Calculated properties

We ran PBE0-D3(BJ)/SMD//B3LYP-D4 on the oxidation of the Ga–P bond in the GaP cluster model Ga(OH)2(H2O)-PH2 by Br2 in aqueous solution (3 further explicit waters, etchant at 1 mol/L, multistep oxidation) (remark: this method missed its lab check; no saddle was found, so a constrained structure stands in for it; in ωB97M-V/SMD it lies below a neighboring minimum, so is no barrier from that side; includes the metal's uptake of water; the metal may hold too few waters) and found that its Gibbs energy of the first transition state relative to the separated reactants (P-Br forms and Br-Br breaks, 25 °C) is -0.8 kJ/mol. When Ge–Ge scission by HF in aqueous media (germanium modeled as the Ge(OH)3–GeH3 cluster) (3 further explicit waters, etchant at 1 mol/L, associative path) is calculated with PBE0-D3(BJ)/SMD//B3LYP-D4 (remark: this method missed its lab check; in ωB97M-V/SMD it lies below a neighboring minimum, so is no barrier from that side), the first transition-state free energy with respect to infinitely separated reactants (germanium–fluorine bond formation and hydrogen transfer, 25 °C) is 44.7 kJ mol⁻¹, the Gibbs energy change from the separated reactants to transition state 2 (Ge–Ge bond scission) at 25 °C is 151.9 kJ mol⁻¹ and the free energy of the H-transfer transition state TS3 relative to the isolated reactants at 25 °C is 137.6 kJ mol⁻¹. When the Si-O bond-breaking step in wet etching of SiO2 (modeled by the Si(OH)3-OSi(OH)3 cluster) by liquid water (3 further explicit waters, in pure water, associative path) is calculated with ωB97M-V/SMD//B3LYP-D4 (remark: this method missed its lab check; in ωB97M-V/SMD it lies below a neighboring minimum, so is no barrier from that side), the ΔG(separated reactants → TS1) for Si-O formation with 2 H transfers at 25 °C is 76.8 kJ mol⁻¹ and the ΔG‡ of the second TS (Si–O scission with H transfer, 25 °C) measured from the separated reactants is 76.8 kJ mol⁻¹. We ran PBE0-D3(BJ)/SMD//B3LYP-D4 on the Ge-Si bond-breaking step in wet etching of SiGe (modeled by the Ge(SiH3)(OH)2-SiH3 cluster) by liquid water (3 further explicit waters, in pure water, associative path) (remark: this method missed its lab check; in ωB97M-V/SMD it lies below a neighboring minimum, so is no barrier from that side) and found that its ΔG(separated reactants → TS1) for Ge-O formation with 2 H transfers at 25 °C is 90.7 kJ mol⁻¹ and its ΔG(TS3, 2 H transfers) vs. separated reactants at 25 °C is 137.0 kJ mol⁻¹. When SiH2(GeH3)-H + HF (Si-H cleavage in water, SiGe cluster model) (3 further explicit waters, etchant at 1 mol/L, associative path) is calculated with PBE0-D3(BJ)/SMD//B3LYP-D4 (remark: this method missed its lab check; in ωB97M-V/SMD it lies below a neighboring minimum, so is no barrier from that side), the ΔG(separated reactants → TS1) for Si-F formation with 2 H transfers at 25 °C is 69.3 kJ mol⁻¹. When the cleavage of the SiHF-Si backbond by OH⁻ in water on an edge of the H-capped Si10 cage model of Si(100) (3 further explicit waters, etchant at 1 mol/L, associative path) is calculated with PBE0-D3(BJ)/SMD//B3LYP-D4 (remark: this method missed its lab check; in ωB97M-V/SMD it lies below a neighboring minimum, so is no barrier from that side), the ΔG(separated reactants → TS1) for Si-O formation with 2 H transfers at 25 °C is 43.6 kJ mol⁻¹. We ran PBE0-D3(BJ)/SMD//B3LYP-D4 on the splitting of the Si–Si linkage in SiH2(SiH3)-SiH3 (a molecular model of silicon) by the combined action of HF and ethanoic acid in water (3 further explicit waters, etchant at 1 mol/L, its parts already together, associative path) (remark: this method missed its lab check; in ωB97M-V/SMD it lies below a neighboring minimum, so is no barrier from that side) and found that its ΔG(separated reactants → TS1) for Si-F formation with 3 H transfers at 25 °C is 79.9 kJ mol⁻¹. When rupture of the Ge–Si bond of Ge(SiH3)(OH)2-SiH3 (a molecular model of SiGe) in water on attack by HO2⁻ (whose O–O linkage stays intact) (3 further explicit waters, etchant at 1 mol/L, associative path) is calculated with LC-ωPBE-D3(BJ)/SMD//B3LYP-D4 (remark: this method missed its lab check; no saddle was found, so a constrained structure stands in for it), the ΔG‡(TS1) vs. separated reactants (Ge–O formation, 25 °C) is 27.4 kJ mol⁻¹. We ran r²SCAN-D4/SMD//B3LYP-D4 on H3O⁺-mediated Si–C bond hydrolysis in SiF3–CH3 (low-k SiCOH cluster model) in aqueous solution (1 further explicit water, etchant at 1 mol/L, associative path) (remark: this method missed its lab check; no saddle was found, so a constrained structure stands in for it; in ωB97M-V/SMD it lies below a neighboring minimum, so is no barrier from that side; with so few waters the separated reactants lie too high, so the etchant seems too reactive) and found that its ΔG‡(TS1) vs. separated reactants (Si–O formation, 25 °C) is 81.7 kJ mol⁻¹. When Si-Si oxidation by H2O2(aq) at SiH(OH)-Si (edge of H-passivated Si10 cage, Si(100) cluster model) (3 further explicit waters, etchant at 1 mol/L, multistep oxidation) is calculated with ωB97M-V/C-PCM//B3LYP-D4 (remark: this method missed its lab check; in ωB97M-V/SMD it lies below a neighboring minimum, so is no barrier from that side), the first transition-state free energy with respect to infinitely separated reactants (silicon–oxygen bond formation and hydrogen transfer, 25 °C) is 72.0 kJ mol⁻¹. When the aqueous cleavage of the Si-O bond of Si(OH)3-OSi(OH)3 (a cluster model of SiO2) by water (helped by NH4⁺) (3 further explicit waters, etchant at 1 mol/L, associative path) is calculated with ωB97M-V/SMD//B3LYP-D4 (remark: this method missed its lab check; in ωB97M-V/SMD it lies below a neighboring minimum, so is no barrier from that side), the ΔG‡(TS1) vs. separated reactants (Si–O formation, 25 °C) is 58.8 kJ mol⁻¹ and the TS2 free energy referenced to the free reactants (H-transfer step, T = 25 °C) is 73.9 kJ mol⁻¹. When the aqueous cleavage of the Ge-Si bond of GeH2(SiH3)-SiH3 (a cluster model of SiGe) by NH2O⁻ (3 further explicit waters, etchant at 1 mol/L, direct path with no adduct) is calculated with ωB97M-V/C-PCM//B3LYP-D4 (remark: this method missed its lab check; no saddle was found, so a constrained structure stands in for it), the free energy of activation for step 1 (Ge-Si bond rupture with Ge-O bond formation) relative to the separate reactants at 25 °C is 106.5 kJ mol⁻¹. We ran PBE0-D3(BJ)/SMD//B3LYP-D4 on the SiH2(OH)-SiH3 + CH3CO3H reaction (aqueous Si-Si oxidation, cluster model of Si) (3 further explicit waters, etchant at 1 mol/L, multistep oxidation) (remark: this method missed its lab check; in ωB97M-V/SMD it lies below a neighboring minimum, so is no barrier from that side) and found that its ΔG(separated reactants → TS1) for Si-O formation with 2 H transfers at 25 °C is 60.8 kJ mol⁻¹. When the Si–O bond-breaking reaction of SiH2(SiH3)-OH (a cluster representing silicon) with HF in water (3 further explicit waters, etchant at 1 mol/L, associative path) is calculated with ωB97M-V/SMD//B3LYP-D4 (remark: this method missed its lab check; in ωB97M-V/SMD it lies below a neighboring minimum, so is no barrier from that side), the ΔG(separated reactants → TS1) for Si-F formation with 2 H transfers at 25 °C is 54.6 kJ mol⁻¹ and the G_rel of the 2nd TS (2 H transfers, T = 25 °C, zero at isolated reactants) is 53.0 kJ mol⁻¹. We ran ωB97M-V/SMD//B3LYP-D4 on the aqueous cleavage of the Ge-Ge bond of GeH2(GeH3)-GeH3 (a cluster model of germanium) by water (3 further explicit waters, in pure water, direct path with no adduct) (remark: this method missed its lab check; no saddle was found, so a constrained structure stands in for it) and found that its ΔG(TS1) vs. separated reactants (Ge-O forms, Ge-Ge breaks, 25 °C) is 168.8 kJ mol⁻¹. When the aqueous cleavage of the Si-O bond of Si(OH)3-OSi(OH)3 (a cluster model of SiO2) by acid hydrolysis with H3O⁺ (1 further explicit water, etchant at 1 mol/L, associative path) is calculated with DLPNO-CCSD(T)/CBS//B3LYP-D4 plus ωB97M-V/SMD solvation (remark: this method missed its lab check; in ωB97M-V/SMD it lies below a neighboring minimum, so is no barrier from that side; with so few waters the separated reactants lie too high, so the etchant seems too reactive), the first transition-state free energy with respect to infinitely separated reactants (silicon–oxygen bond formation and hydrogen transfer, 25 °C) is 76.1 kJ mol⁻¹. When H3PO4-mediated water attack that cleaves the Si–O bond of Si(OSiH3)2(CH3)-OSiH3 (a molecular model of a low-κ organosilicate) in aqueous solution (3 further explicit waters, etchant at 1 mol/L, associative path) is calculated with ωB97M-V/SMD//B3LYP-D4 (remark: this method missed its lab check; in ωB97M-V/SMD it lies below a neighboring minimum, so is no barrier from that side), the ΔG(separated reactants → TS1) for Si-O formation with 2 H transfers at 25 °C is 103.5 kJ mol⁻¹. We ran ωB97M-V/SMD//B3LYP-D4 on Si–Br bond cleavage in SiH3-Br by HF2⁻ in aqueous solution (3 further explicit waters, etchant at 1 mol/L, associative path) (remark: this method missed its lab check; no saddle was found, so a constrained structure stands in for it; in ωB97M-V/SMD it lies below a neighboring minimum, so is no barrier from that side) and found that its ΔG‡(TS1) vs. separated reactants (Si–F formation, 25 °C) is 23.9 kJ mol⁻¹. When Si–H bond oxidation in SiH2F-H by aqueous H2O2 (3 further explicit waters, etchant at 1 mol/L, multistep oxidation) is calculated with ωB97M-V/SMD//B3LYP-D4 (remark: this method missed its lab check; no saddle was found, so a constrained structure stands in for it; in ωB97M-V/SMD it lies below a neighboring minimum, so is no barrier from that side), the ΔG‡(TS1) vs. separated reactants (Si–O formation, 25 °C) is 22.1 kJ mol⁻¹. When Hf–O bond cleavage in Hf(OH)3-OHf(OH)3 (a cluster model of HfO2) by HF2⁻ in aqueous solution (1 further explicit water, etchant at 1 mol/L, a path on which the metal first binds the new group) is calculated with ωB97M-V/C-PCM//B3LYP-D4 (remark: this method missed its lab check; in ωB97M-V/SMD it lies below a neighboring minimum, so is no barrier from that side; includes the metal's uptake of water; the metal may hold too few waters; with so few waters the separated reactants lie too high, so the etchant seems too reactive; forms with a further bridge, which can be much lower, were left out), the ΔG‡(TS1) vs. separated reactants (Hf–F formation, 25 °C) is -32.5 kJ mol⁻¹. When the reaction SiH2(OH)-SiH3 + HF (Si-Si cleavage, aqueous, Si cluster model) (3 further explicit waters, etchant at 1 mol/L, associative path) is calculated with LC-ωPBE-D3(BJ)/SMD//B3LYP-D4 (remark: this method missed its lab check; in ωB97M-V/SMD it lies below a neighboring minimum, so is no barrier from that side), the ΔG(separated reactants → TS1) for Si-F formation with 2 H transfers at 25 °C is 53.3 kJ mol⁻¹ and the ΔG(TS3, 3 H transfers) vs. separated reactants at 25 °C is 88.5 kJ mol⁻¹. We ran r²SCAN-D4/SMD//B3LYP-D4 on the aqueous cleavage of the Si-O bond of Si(OSiH3)3-OSiH3 (a cluster model of SiO2) by acid hydrolysis with H3O⁺ (3 further explicit waters, etchant at 1 mol/L, associative path) (remark: this method missed its lab check; the vibrations don't confirm a saddle; probably too high, as the hydronium must stay beside the bond) and found that its ΔG‡(TS1) vs. separated reactants (Si–O formation, 25 °C) is 98.8 kJ mol⁻¹. We ran r²SCAN-D4/SMD//B3LYP-D4 on H3PO4-mediated water attack that cleaves the Si–O bond of Si(CH3)2(OH)-OSi(OH)3 (a molecular model of a low-κ organosilicate) in aqueous solution (3 further explicit waters, etchant at 1 mol/L, associative path) (remark: this method missed its lab check; in ωB97M-V/SMD it lies below a neighboring minimum, so is no barrier from that side) and found that its first transition-state free energy with respect to infinitely separated reactants (silicon–oxygen bond formation and hydrogen transfer, 25 °C) is 92.5 kJ mol⁻¹ and its ΔG‡ of the second TS (Si–O scission with H transfer, 25 °C) measured from the separated reactants is 98.9 kJ mol⁻¹. We ran ωB97M-V/SMD//B3LYP-D4 on the aqueous cleavage of the Sn-O bond of Sn(CH3)(OH)2-OSn(OH)2CH3 (a cluster model of a tin-oxo resist) by HF2⁻ (3 further explicit waters, etchant at 1 mol/L, a path on which the metal first binds the new group) (remark: this method missed its lab check; in ωB97M-V/SMD it lies below a neighboring minimum, so is no barrier from that side; includes the metal's uptake of water; the metal may hold too few waters; forms with a further bridge, which can be much lower, were left out) and found that its first transition-state free energy with respect to infinitely separated reactants (tin–fluorine bond formation and hydrogen transfer, 25 °C) is 7.5 kJ mol⁻¹.